Computed values

Calculations on the reaction O-SiH2(OH)* + H2O → O-SiH(OH)2* + H2 (co-reactant's ligand exchange; following O-H* + SiH2(NEt2)2 → O-SiH2(NEt2)* + HNEt2 and then O-SiH2(NEt2)* + H2O → O-SiH2(OH)* + HNEt2; the grafted Si is bonded to one O of the surface) on α-cristobalite SiO2(101) with a single-silanol density of 4.9 nm⁻² (cell area 1.63 nm²) with r²SCAN+rVV10 yield an E_HOMO − E_vac of the slab before the reaction step of -8.07 eV, a slab LUMO energy relative to vacuum before the reaction step of -1.51 eV and an out-of-plane dipole moment change per cell from the starting surface to the transition state (outward positive) of 0.00 e Å.

Calculations on the etch step (*Si)3SiCl + HF(g) → (*Si)2SiClF + *SiH (HF breaking the Si-Si back bond) on hydrogen-terminated silicon (111) with one Si-H bond per top-layer atom (cell area 1.15 nm²) with r²SCAN+rVV10 (remark: its k-points omit Γ, so the gap may be too wide) yield an E_HOMO − E_vac of the slab before reaction of -5.25 eV and a lowest unoccupied level of the slab relative to the vacuum level before reaction of -3.83 eV.